Calculations on monoclinic NiRh4Ir2Pt2 in C2/m with HSE06 yield a calculated band gap of 0.00 eV.
Calculations on La2CoScO6 in Fm-3m with HSE06 yield a calculated band gap of 4.20 eV.
With HSE06, we obtain for BaGa2ZrCl8 in P2/m a calculated band gap of 2.90 eV.
With HSE06, we obtain for trigonal PbPa2O6 in P-3m1 a calculated band gap of 3.80 eV.
With HSE06, we obtain for tetragonal Ag5ClF4 in I4/m a calculated band gap of 1.54 eV.
With r2SCAN, we obtain for Sr5ZnGa6S15 in Ama2 a calculated band gap of 3.01 eV.
With r2SCAN, we obtain for trigonal Gd3AsS2 in P-3m1 a calculated band gap of 0.00 eV.
Calculations on CsNaThO3 in P21/m with r2SCAN yield a calculated band gap of 3.40 eV.
With HSE06, we obtain for monoclinic Rb2Sc2PaS6 in C2/m a calculated band gap of 1.65 eV.
With r²SCAN+U, we obtain for cubic K4PdPu3O12 in Im-3m a calculated band gap of 0.75 eV.
Calculations on orthorhombic Sc12Ni5Zn in Immm with r2SCAN yield a calculated band gap of 0.00 eV.
With HSE06, we obtain for monoclinic Rb3CeBi2Te6 in C2/m a calculated band gap of 2.40 eV.
With HSE06, we obtain for trigonal CsZnPuCl6 in P312 a calculated band gap of 3.61 eV.
Calculations on monoclinic Ti2CoGe2 in C2/m with r2SCAN yield a calculated band gap of 0.00 eV.
Calculations on MgIn5S8 in F-43m with r2SCAN yield a calculated band gap of 0.00 eV.
With HSE06, we obtain for orthorhombic SrIn2UCl8 in Pmmm a calculated band gap of 1.52 eV.
Calculations on trigonal KSrCrCl6 in P-31c with HSE06 yield a calculated band gap of 4.31 eV.
With HSE06, we obtain for cubic Ra2PmRuO6 in Fm-3m (remark: 4f levels left out) a calculated band gap of 2.27 eV.
With HSE06, we obtain for trigonal CsAu3S2 in P-3m1 a calculated band gap of 2.62 eV.
Calculations on tetragonal BaPdPb2Sn in I4mm with HSE06 yield a calculated band gap of 0.00 eV.
Calculations on trigonal CsRb3Zn2F9 in P-3m1 with r2SCAN yield a calculated band gap of 0.00 eV.
With HSE06, we obtain for CuAuSe2S2 in P21/m a calculated band gap of 0.88 eV.
Calculations on monoclinic La3Zn3Al in C2/m with r2SCAN yield a calculated band gap of 0.00 eV.
Calculations on hexagonal PtV4S8 in P63/mmc with HSE06 yield a calculated band gap of 0.00 eV.